First-principles data

According to hybrid DFT (HSE06), Zn on Al's site near the interface of amorphous Al2O3 on amorphous InGaZnO4 (0.0 Å into the amorphous InGaZnO4 from interface 1, at a site bonded to 5 O) (remark: one site in one model; shallow levels aren't counted) has an equilibrium trap charge state with EF at Ev of a-InGaZnO4 of 1 e and a charge state of lowest formation energy at the conduction band minimum of amorphous InGaZnO4 of -1 e.
At the r2SCAN on HSE06 geometries level, the (Al_Ga + Mn_Ga) complex in GaN (gallium nitride) (charge +1, spin 3/2, about C1 symmetry, nucleus: Ga with 4 N at 1.94 to 2.00 Å, 3.2 Å from the atom with the most spin) shows a CQ(⁶⁹Ga) of 15.8 MHz and a spin density integrated over the atom's Voronoi cell of 0.011 electrons.
At the r2SCAN+rVV10 level, the reaction Ge-S + H2S → Ge-SH + H-S of one molecule with one Ge-S bond in amorphous GeS2 (at one 2.42 Å bond picked for a low product, with the attacked Ge bonded to 2 S, and the leaving S to 2 Ge at an angle of 89° to the bond) (remark: barely checked against measurements; a learned potential made the glass; probably about 0.2 eV too low, to judge by coupled cluster on molecules; leaves out any barrier to the bond's final parting) shows a transition-state energy relative to the gas-phase molecule and pristine glass of 0.82 eV and an activation energy Ea from the lowest-energy pre-reaction state at the bond of 0.44 eV.
At the BEEF-vdW on rescaled rev-vdW-DF2 geometries level, diffusion of subsurface H toward the Ru(10-11) surface (10.6 H/nm² adlayer (7 per cell), initial state: weakest-bound atom at its most stable site up to 2.15 Å deep, final state: at its most stable surface site, others adsorbed throughout) (remark: not checked against measurements; the saddle leads to a state with another adatom moved) shows a zero-point-exclusive overall barrier height of 0.24 eV.
According to PBEsol ΔSCF on r2SCAN+rVV10 geometries, an F atom (in FS; bonded to S) of reacted SF4 (split into FS (on Ti) and 3 × F (on Ti)) on bare TiN (100) substrate (areal coverage of 0.86 per square nanometer) (remark: its lab check passed, but had no case like this; other products may be lower) has an EB(F 1s) (EF = 0, calibrated to one experimental line) of 684.65 eV.
At the DFT (r2SCAN) level, an ordered alloy with Y on 1 of 16 Mo sites in Mo [Im-3m] (neutral Mo15Y cell of symmetry Pm-3m, in tension along [100], other stresses relaxed) shows a true tensile stress at 15% strain of 25.0 GPa and a true tensile stress at 17.5% strain of 23.9 GPa.
According to DFT (r2SCAN), a Zn atom (bonded to 5 O; to 4 O without the defect; 3.86 Å from the defect) at an O vacancy (charge 0; the missing O was bonded to 2 In and 2 Zn; nearest metals Zn at 1.5 Å, Zn at 1.6 Å, In at 2.3 Å, In at 2.6 Å and Zn at 2.9 Å) in amorphous oxide of In and Zn in the atomic ratio 1:2 (remark: not checked against measurements; a learned potential made the glass; with the core hole its sign may differ) has an initial-state ΔBE(Zn 1s) vs. the Zn mean in the defect-free film of -0.18 eV and an initial-state Zn 1s core-level shift (CLS) from the same atom's binding energy in the pristine structure of 0.12 eV.
According to RPBE//rev-vdW-DF2, the reaction vtms* → Si(CH3)2(CHCH2)* + CH3* on Al/Cu-terminated η2-CuAl(001) (axes b < c < a) (vtms: vinyltrimethylsilane, SiC5H12) has an activation energy (Ea) relative to the adsorbed reactant state of 1.78 eV and a transition-state energy relative to the gas-phase reactant of 1.11 eV.
At the r2SCAN+rVV10 level, a bilayer of GaSe-type Ga2SSe (S-Ga-Ga-Se from the bottom) on GaS with its upper layer shifted 1/6 of the cell's long diagonal from AbbA AbbA stacking (sites lettered from the bottom, anions in capitals, strained to a common lattice, AbbA BccB is at 1/3) (remark: not checked against measurements) shows an E_rel (reference: AbbA BccB stacking) of 41.97 meV per unit cell, a van der Waals gap (distance between facing atomic planes) of 3.547 Å and an electrostatic potential jump from the vacuum below to the vacuum above of 214.1 mV.
At the binary-encounter-Bethe (BEB) theory on G0W0 levels//ωB97X-D3(BJ) level, gaseous Re(OH)4 (name: tetrahydroxorhenium) (remark: not checked against measurements) shows a total electron impact ionisation cross-section at 70 eV of 13.8 Å², a total electron impact ionisation cross-section at 100 eV of 13.9 Å², a total electron impact ionisation cross-section at 200 eV of 11.7 Å², a total electron impact ionisation cross-section at 500 eV of 7.20 Å² and a total electron impact ionisation cross-section at 1000 eV of 4.45 Å².
According to r2SCAN on HSE06 geometries, Rh on Si's site in 3C-SiC [F-43m] (3C polytype, charge -1, spin 1, about Cs symmetry, nucleus: C with 3 Si at 1.84 to 1.87 Å and 1 Rh at 2.02 Å, 2.02 Å from the atom with the most spin, the higher in isotropic coupling's size of 2 such) (remark: the ground state is unsure) has a spin density integrated over the atom's Voronoi cell of 0.114 electrons.
At the hybrid DFT (HSE06) level, the (Al_Si + Vac_O) complex in zircon-type hafnium silicate (charge 0, spin 1/2, about Cs symmetry, nucleus: O with 1 Si at 1.65 Å and 2 Hf at 2.15 to 2.24 Å, 3.85 Å from the atom with the most spin) (remark: the sign means little, as η is near 1) shows a ¹⁷O quadrupolar coupling constant CQ of 3.52 MHz and a quadrupole asymmetry parameter of 0.97.
At the DD-PBE0 on r2SCAN geometries level, an excess Ir atom in non-crystalline La2Si2O7 (charge state q = 0, lowest-energy site per supercell, averaged over supercells) (remark: not checked against measurements; a learned potential made the glass) shows an incorporation energy relative to an isolated Ir atom of -3.07 eV.
At the ωB97M-V/SMD//B3LYP-D4 level, Si–N bond cleavage in the silicon nitride cluster model Si(NH2)3-N(SiH3)2 by HF with H3PO4 in aqueous solution (cluster + 3 explicit waters, 1 mol dm⁻³ etchant as a preassociated complex, alternative path no. 2, associative) (remark: this method missed its lab check; rough, as a constrained structure stands in for a saddle; ωB97M-V's Si-N barriers are far below those from measured etch rates) shows a ΔG‡ at 25 °C (maximum rise in G from the reactants or any prior minimum) of 119.7 kJ/mol.
According to DD-PBE0 on r2SCAN geometries, interstitially incorporated Sn in H-containing amorphous SiBCN (8% H) (ensemble mean over amorphous models, lowest-energy site in each) (remark: not checked against measurements; the glass is a bond-switching model; the guest binds to a flaw of the glass in some cells; a charge between them is left out, as it didn't stay on the guest) has a trap level Et − Ev (+4/+2) of 0.53 eV and a trap level Et − Ev (+2/0) of 1.56 eV.
At the DFT (LDA) level, monolayer SnGeSSe in the SnS structure (Ge, Se above, Sn, S below) (relaxed from a polar initial structure) (remark: not checked against measurements) shows a Z_eff per metal atom over its polar displacement of 5.5 e.
At the rev-vdW-DF2 level, atomic F adsorbed on Ru/Si-terminated CsCl-type RuSi(110) precovered with 14.4 F per nm² (0.97 nm² cell) (remark: the surface itself rearranges; the layer rearranges into a lower form than its reference; an adsorbed state may be short-lived; the layer has a lower arrangement that the search missed; the search may have missed a lower arrangement of the layer; may include a further rebuilding of the surface; the layer is metastable) shows a shortest F-Si distance (adsorbate F, surface Si) of 1.64 Å and a shortest F-Ru distance (adsorbate F, surface Ru) of 2.33 Å.
According to hybrid DFT (HSE06), the (Sn_In + H_i) complex in InP (indium phosphide) (lowest-energy structure taken separately for each charge) (remark: the pair may not be bound) has a formation enthalpy change ΔHf of the defect (q = +2, EF = E_VBM) at -1.5% hydrostatic volumetric strain of 112 meV, a formation enthalpy change ΔHf of the defect (q = +2, EF = E_VBM) at +1.5% hydrostatic volumetric strain of -109 meV, a ΔEf at -2% biaxial strain in the (001) plane, lowest-energy defect orientation, q = +2, EF = E_VBM of 255 meV, a ΔEf at +2% biaxial strain in the (001) plane, lowest-energy defect orientation, q = +2, EF = E_VBM of 83 meV, a ΔE_form (-1% strain, uniaxial stress ∥ [110], q = +2, EF at VBM, most stable orientation) of 125 meV and a ΔE_form (+1% strain, uniaxial stress ∥ [110], q = +2, EF at VBM, most stable orientation) of 6 meV.
According to DFT (r2SCAN), a Ga atom (with a share of the trapped electrons; neighbours O at 1.93, 2.03, 2.03 and 2.07 Å; nearest metal Ga at 2.60 Å; 1.21 Å from the defect) at an O vacancy with one H 3.7 Å away (charge -1; as H on metal; the missing O was bonded to 1 In, 1 Ga and 2 Zn; the metals nearest to the vacant site are Ga at 1.2 Å, Ga at 1.7 Å, Ga at 2.8 Å, Zn at 3.0 Å and In at 3.3 Å) in amorphous InGaZnO4 quenched at 3 K/ps (remark: not checked against measurements; a learned potential made the glass; it may ionize in a larger cell; metals trap two of the electrons, and in HSE06 such forms are almost never as stable as charge +1; without the cell's charged background, about 0.2 eV higher per unit of positive charge; with the core hole its sign may differ) has an initial-state ΔBE(Ga 1s) vs. the Ga mean in the defect-free film of 0.08 eV and an initial-state Ga 1s core-level shift (CLS) from the same atom's binding energy in the pristine structure of 0.01 eV.
At the LAK on r2SCAN geometries level, 4H-SiC (P63mc) doped with manganese to 3.0×10²¹ cm⁻³ (6.25% of the carbon sites) (q = 0 dopants repeated periodically, hexagonal site bonded to 4 Si, r2SCAN lattice constants of the undoped host, Cₛ site symmetry, spin-orbit omitted) (remark: not checked against measurements; another form is close in energy, and other methods may prefer it) shows a magnetic moment per dopant atom of 1 Bohr magnetons, a local magnetization on Mn of 1.31 Bohr magnetons and a spin magnetic moment on the atoms coordinating Mn of -0.13 Bohr magnetons.
According to HSE06 ΔSCF on r2SCAN+rVV10 geometries, an F atom (bonded to Si of the surface) of reacted NF3 (split into F2N (on Ge) and F (on Si)) on Si0.5Ge0.5(100) with all dimers as OH–Si–Ge–H, alternating in orientation along the row (areal coverage of 0.82 per square nanometer) (remark: one random arrangement of the alloy; other products may be lower) has a F 1s binding energy (referenced to the vacuum level of the adsorbate-free surface, calibrated to one measured line) of 690.01 eV.
According to PBEsol ΔSCF on HSE06 geometries, a Zr atom (bonded to 6 O at 2.07 to 2.61 Å; 2.2 Å from the defect's centre; 1.6 Å into the amorphous ZrO2 from the interface) at an O vacancy (charge +1; spin moment 1 μB; 1.8 Å into the amorphous ZrO2 from the interface) in a stack of amorphous ZrO2 on an amorphous Al2O3 substrate (remark: atoms' shifts narrowly missed their lab check; one small model of the interface; the mean of any spin-split line) has a Zr 3d core-level shift with respect to the mean binding energy in the interior of a-ZrO2 without the defect of -0.59 eV.
At the CCSD(T)//ωB97X-D3(BJ) level, the O-atom transfer IrCl(CO)2(g) + N2O(g) → IrOCl(CO)2(g) + N2(g) (remark: the same calculation in ωB97M-V missed its lab check on activation energies; part of the path wasn't followed, so the barrier may be higher; strong spin-orbit coupling is left out; a far lower saddle may exist; its basis overbinds saddles with such heavy atoms, so the barrier is probably too low) shows a singlet TS enthalpy relative to isolated reactants (T = 298 K) of 73.2 kJ/mol.
According to G0W0@ωB97X-D3(BJ)//ωB97X-D3(BJ), gaseous WHCl5 (name: pentachlorohydridotungsten) (remark: not checked against measurements) has an ionisation energy of occupied level 7, counted from the highest, degenerate levels grouped of 14.7 eV, an ionisation energy of occupied level 8, counted from the highest, degenerate levels grouped of 15.0 eV, an ionisation energy of occupied level 9, counted from the highest, degenerate levels grouped of 15.5 eV, an ionisation energy of occupied level 10, counted from the highest, degenerate levels grouped of 25.1 eV, an ionisation energy of occupied level 11, counted from the highest, degenerate levels grouped of 25.6 eV and an ionisation energy of occupied level 12, counted from the highest, degenerate levels grouped of 26.1 eV.
According to RPBE//r2SCAN+rVV10, the ligand transfer F* + Al(C2H5)3 → C2H5* + AlF(C2H5)2, which hands C2H5 to a top Al atom (originally bonded to 5 F) on α-AlF3(01-12) at its fivefold site (1.92 nm² cell) (remark: not checked against measurements; the product has a lower form) has a ΔE_rxn from the most strongly bound state found to the separated products of 1.94 eV.
According to ωB97M-V/SMD//B3LYP-D4, the second intermediate (Int2) in aqueous F⁻ cleavage of the Zr-O bond in the Zr(OH)3-OZr(OH)3 ZrO2 cluster model (1 further explicit water, etchant at 1 mol/L, a path on which the metal first binds the new group; at this point: with the bond whole and a new group other than water on the metal) has a WBI of the Zr–O bond to the leaving group of 0.47, a partial charge on the central Zr from IAO population analysis of 1.82 e, an IAO partial charge of the leaving oxygen atom of -0.84 e and a WBI of the newly formed Zr–F bond of 0.64.
According to PBEsol ΔSCF on r2SCAN geometries, the (C_O + Y_Hf) complex in HfZrO4 (HZO) [Pc] (polar orthorhombic phase, Hf and Zr in alternate (001) planes, charge -1, on the O site with 2 Hf at 2.12 to 2.24 Å and 2 Zr at 2.15 to 2.26 Å, atom: C with 1 O at 1.58 Å, 1 Hf at 2.12 Å, 2 Zr at 2.12 to 2.32 Å and 1 Y at 2.45 Å, part of the defect) (remark: such values missed their lab check) has a C 1s BE shift referenced to the carbon-on-oxygen defect with charge -2 of 2.44 eV.
According to transition-state theory on r2SCAN+rVV10, a Zn adatom on Al(110) (remark: this method missed its lab check on barriers) has a hop frequency per pathway in the easiest direction at 25 °C of 530000 s⁻¹, a hop frequency per pathway in the easiest direction at 100 °C of 1.2e+07 s⁻¹, a hop frequency per pathway in the easiest direction at 250 °C of 4.5e+08 s⁻¹ and a hop frequency per pathway in the easiest direction at 400 °C of 3.3e+09 s⁻¹.
According to HSE06 ΔSCF on r2SCAN geometries, an O atom (neighbours Ga at 1.87 Å (which has 4 O), In at 2.14 Å (6 O), In at 2.24 Å (5 O), In at 2.32 Å (4 O); 2.65 Å from the defect) at an O vacancy with one H 2.9 Å away (charge -1; as H on metal; the missing O was bonded to 2 In, 1 Ga and 1 Zn; the metals nearest to the vacant site are Ga at 1.6 Å, In at 1.9 Å, Zn at 2.3 Å, In at 2.3 Å and Zn at 3.0 Å) in amorphous In-Ga-Zn-O (In:Ga:Zn = 2:1:1) (remark: not checked against measurements; a learned potential made the glass; it may ionize in a larger cell; metals trap two of the electrons, and in HSE06 such forms are almost never as stable as charge +1; without the cell's charged background, about 0.2 eV higher per unit of positive charge) has a core-electron binding energy shift ΔCEBE of O 1s from the O mean in the defect-free film of -0.36 eV.
At the LAK on r2SCAN geometries level, a Ga atom (bonded to 4 O; 3.90 Å from the defect) at interstitial H (charge -1; as H on metal; nearest metals Ga at 1.5 Å, Ga at 3.3 Å, Zn at 3.3 Å, Ga at 3.3 Å and Ga at 3.4 Å) in amorphous oxide of Ga and Zn in the atomic ratio 2:1 (remark: such values missed their lab check; a learned potential made the glass; usually not the lowest form at this charge; includes a lasting rearrangement of the glass) shows a C_Q(⁷¹Ga) of 19.4 MHz.
At the optB88-vdW//rev-vdW-DF2 level, the reaction Al(CH3)2Cl* → Al(CH3)Cl* + CH3* on Al-terminated Al3Ti(110) precovered with 3.6 N(CH3)2 per nm² (supercell area of 1.4 nm²) (remark: the same calculation in rev-vdW-DF2 missed its lab check on clean surfaces' barriers; the layer rearranges into a higher form than its reference, and a lower one may exist; no saddle, as the path falls straight to the products) shows an E_max of the proposed path vs. gas-phase reactant of -0.42 eV.
According to optB88-vdW//rev-vdW-DF2, Al(CH3) on the Al-terminated (110) surface of γ-TiAl bearing 11.0 C atoms per nm² (supercell area of 1.37 nm²) (remark: the same calculation in rev-vdW-DF2 missed its lab check on clean surfaces; the surface itself rearranges; the layer rearranges into a lower form than its reference; may include a further rebuilding of the surface) has an energy of formation from Al(s), CH4(g) and H2(g) of -0.95 eV and an adsorption energy penalty vs. the clean surface (positive = weaker binding) of -0.60 eV.